HSE predicts that SbPO4 (space group P21/m) has a computed Eg^dir of 5.64 eV.